DFT results

| Formula | Symmetry | Case | experiment | Method | Surface formation energy [J/m^2] |
|---|---|---|---|---|---|
| NiWO4 | P2/c | (110) surface, ending in O over O | - | r2SCAN+U | 1.00 |
| RbMnCl3·2H2O | P-1 | (011) surface, ending in Rb over Cl | - | r2SCAN+U | 0.13 |
| (01-12)-oriented La1 Ni2 P2 Y1 surface | P-3m1, no. 164 | Ni termination above P | - | r2SCAN | 1.23 |
| (001)-oriented Cu5 Sn2 Te7 surface | C2, no. 5 | a half layer of Cu termination above Te | - | r2SCAN+rVV10 | 0.57 |
| (100)-oriented Co3 W1 surface | Pmmn, no. 59 | Co3 W1 termination above Co3 W1 | - | r2SCAN | 2.74 |
| (010)-oriented B6 Cd1 H12 N4 O10 surface | Fdd2, no. 43 | H termination above 2 H, N, H, H and N | - | r2SCAN+rVV10 | 0.57 |
| (20-1)-oriented B-type Y2O3 surface | - | O termination above O and 2 Y | Y2O3 (monoclinic, C2/m): mean surface energy 2.78 J/m² (surface enthalpy) | r2SCAN | 0.91 |
| GdH3 | P63/mmc | (10-10) surface, ending in half a plane of H over GdH2 | - | r2SCAN | 0.76 |
| (010)-oriented Cd2 Se3 Zn1 surface | Imm2, no. 44 | CdSe termination above ZnSe | - | r2SCAN+rVV10 | 0.49 |
| (110)-oriented In2 Li1 Ru1 surface | Fm-3m, no. 225 | In2 Li1 Ru1 termination above In2 Li1 Ru1 | - | r2SCAN | 1.01 |
| (100)-oriented trirutile-type NiSb2O6 surface | - | 3 O termination above NiSb2 | - | r2SCAN+U | 1.48 |
| (110)-oriented schafarzikite-type MnSb2O4 surface | - | O termination above Sb and O | - | r2SCAN+U | 0.31 |
| (001)-oriented Np2 Se5 surface | P4_2/nmc, no. 137 | 2 Se termination above Np | - | r2SCAN | 0.37 |
| (110)-oriented B6 Yb1 surface | Pm-3m, no. 221 | a half layer of YbB2 termination above 2 B | - | r2SCAN | 2.23 |
| Li3HoSb2 | P-3m1 | (10-10) surface, ending in Li (out of LiSb) over Sb (out of LiSb) and LiHo | - | r2SCAN | 0.77 |
| (100)-oriented Mo1 O6 Rh2 surface | P4_2/mnm, no. 136 | 3 O termination above Rh2Mo | - | r2SCAN | 1.41 |
| (100)-oriented P1 V1 Zr1 surface | Pnma, no. 62 | Zr termination above V | - | r2SCAN | 2.95 |
| (001)-oriented Co1 Ni3 surface | Pmmm, no. 47 | a half layer of Ni termination above Ni and Co | - | r2SCAN | 2.54 |
| (110)-oriented double perovskite Cs2NaYCl6 surface | - | a half layer of Cl termination above Cs2NaYCl2 | - | r2SCAN+rVV10 | 0.31 |
| (010)-oriented I3 Pb1 Tl1 surface | Cmcm, no. 63 | a half layer of Tl termination above 2 I | - | r2SCAN+rVV10 | 0.22 |
| CaMnFeP2 | I-4m2 | (001) surface, ending in half a plane of Ca over P | - | r2SCAN | 0.69 |
| (10-1)-oriented Br1 Nd1 S1 surface | P2_1/c, no. 14 | Br termination above Nd | - | r2SCAN+rVV10 | 0.64 |
| (100)-oriented Ba1 Cu1 Sc1 Se3 surface | Cmcm, no. 63 | Ba1 Cu1 Sc1 Se3 termination above Ba1 Cu1 Sc1 Se3 | - | r2SCAN | 0.70 |
| Ba(OH)I | Pnma | (001) surface, ending in I over H | - | r2SCAN+rVV10 | 0.34 |